Computed values

When a loss peak (mostly the O-H stretch of hydrogen-bonded OH bonded to Si) in the infrared difference spectrum (after less before, reacting groups only, field normal to the surface, 20 cm-1 line width) of the step Al-O-H* + Hf(NMe2)4 → Al-O-Hf(NMe2)3* + HNMe2 (earlier: AlMe3 monomer binds at O-H and loses Me as CH4, then H2O replaces the grafted group's Me with OH, releasing CH4 (twice)) on α-cristobalite SiO2(101) with 4.9 single silanols per nm² (1.6 nm² cell) is calculated with r2SCAN+rVV10 (remark: such values missed their lab check in r2SCAN+rVV10; the product may have lower forms), the ν̃_harm is 3226 cm^-1. When an Os$_{\mathrm{Ti}}$ center in tetragonal TiSrO$_3$ (charge +2, spin 1, about C1 symmetry, nucleus: O with 1 Os at 1.88 Å, 1 Ti at 2.12 Å and 2 Sr at 2.71 to 2.79 Å, 1.88 Å from the atom with the most spin, mean of 2 alike) is calculated with DD-PBE0 on HSE06 geometries (remark: some of the distortion may be the host's own), the ¹⁷O isotropic hyperfine coupling constant is -2.17 MHz, the anisotropic ¹⁷O hyperfine coupling constant b (A∥ = a + 2b) is -8.60 MHz and the spin density integrated over the atom's Voronoi cell is 0.094 electrons. We ran PBEsol on r2SCAN geometries on Zr on Sc's site in Al3Sc (space group Pm-3m) (remark: not checked against measurements) and found that its defect formation energy of dissolved Zr, chemical potentials fixed by bulk Zr and bulk Sc is -0.11 eV. When the band of the wag of BH2 bonded to two Ge (one mode per cell) at the reacting site after the step B2H6(g) → BH3* + BH3(g) (at two bonded surface atoms (bare Ge and bare Ge)) on Ge(110) covered with hydrogen except at the reacting site (1.4 nm² cell) is calculated with rev-vdW-DF2 (remark: not checked against measurements; the product may have lower forms), the I$_{IR}$ per cell (E ⊥ surface) is 0.0 km/mol.